Computed values

At the r2SCAN meta-GGA level, Cu3Al (P63/mmc) shows an electron-phonon coupling strength of 0.27, a percentage of the electron-phonon coupling constant λ from the three lowest branches of 28 %, a superconducting transition temperature of 0.00 K, a T<sub>c</sub>^aniso of 0.00 K, a phonon-enhanced Sommerfeld coefficient of 3.7 mJ/(K² mol of formula units) and a sum of the spin-up and spin-down DOS at the Fermi energy of 0.31 per eV per atom.

According to r2SCAN meta-GGA, MgZnF<sub>4</sub> (Pnc2, No. 30) has a ferroelectric switching barrier (upper bound) of 84.9 meV/atom, an upper bound on the polar well depth of 84.9 meV/atom, an intrinsic coercive field E<sub>c</sub> (upper bound) of 1176 MV/cm and an energy difference ΔE (non-polar reference minus polar structure) of 84.9 meV/atom.

According to r2SCAN meta-GGA, CdAsP (I2<sub>1</sub>2<sub>1</sub>2<sub>1</sub>, No. 24) has a frequency of the most intense IR-active phonon of 278 cm^-1, an I<sub>IR</sub> of the strongest band of 84.1 km/mol, an IR intensity summed over all modes of 418 km/mol and a highest LO frequency of the IR-active modes of 365 cm^-1.

At the r2SCAN+SOC level, Ba<sub>2</sub>SrCaSb<sub>2</sub>O (Immm, No. 71) (remark: The undoped crystal's own electrons and holes change the coefficient by 10 μV/K or more up to 10¹⁹ per cm³ at 900 K, and the second set's often at heavier doping and lower temperature too. Those values hang on the gap, and on giving electrons and holes the same relaxation time. r2SCAN usually makes a gap too narrow. HSE06 gives these bands a gap of 0.76 eV) shows a S<sub>undoped</sub>(300 K) of -57 μV/K, a S<sub>undoped</sub>(600 K) of -39 μV/K and a S<sub>undoped</sub>(900 K) of -43 μV/K.

At the r2SCAN meta-GGA level, La<sub>2</sub>Ni<sub>2</sub>GeAs (P-6m2, No. 187) shows a maximum phonon energy of 30 meV.

According to r2SCAN+U, rhombohedral La<sub>2</sub>NiMnO<sub>6</sub> (R-3, No. 148) (T = 300 K) has a phonon thermal conductivity in the a direction inside one 100 nm grain of 2.2 W/(m·K), a b-axis lattice thermal conductivity of a single 100 nm grain of 2.2 W/(m·K) and an intragranular κ<sub>lat</sub> along the c axis (grain size 100 nm) of 2.6 W/(m·K).

At the r2SCAN meta-GGA level, LaMnN2 (Pmmn) shows a specific heat capacity at constant volume c<sub>V</sub> (T = 298 K) of 0.371 J/(g K).

At the r2SCAN+U level, γ-MnO2 (C2/m) (at 600 K) shows a Λ<sub>median</sub> of heat-carrying phonons of 34 nm, a median phonon group velocity (heat-carrying modes) of 4.4 km/s and a median lifetime of the phonons responsible for heat conduction of 7.2 ps.

According to r2SCAN meta-GGA, BaSiB2Se6 (P1) (remark: signs depend on the cell's orientation) has a piezoelectric strain tensor component d<sub>31</sub> of -1.7 pC/N, a piezoelectric strain tensor component d<sub>32</sub> of -0.3 pC/N, a piezoelectric strain tensor component d<sub>33</sub> of 7.2 pC/N, a piezoelectric strain tensor component d<sub>34</sub> of -4.8 pC/N, a piezoelectric strain tensor component d<sub>35</sub> of 8.0 pC/N and a piezoelectric strain tensor component d<sub>36</sub> of 8.3 pC/N.

According to r2SCAN+U and HSE06, SrNiP<sub>2</sub>O<sub>7</sub> (P2<sub>1</sub>/c, No. 14) has an electronic part of the relative permittivity (ε<sub>el</sub>) of 2.74, an ionic contribution to the dielectric constant of 4.23, a refraction index of 1.66, a double refraction of 0.021, a below-bandgap Fresnel reflectance of 0.061 and a clamped-ion polarisability of 12.1 Å³ per formula unit.

According to r2SCAN+U, O3-KCrO<sub>2</sub> has a d<sub>NN</sub>(Cr–O) of 2.04 angstrom and a d<sub>NN</sub>(K–O) of 2.64 angstrom.

According to r2SCAN meta-GGA, BaAl(BO3)F2 (P-62c) has a highest thickness-shear piezoelectric coupling K² of 0.5 %, a maximum effective transverse piezoelectric coefficient e<sub>31</sub>,f of 0.20 C/m² and a highest figure of merit for piezoelectric energy harvesting of 0.5 GPa.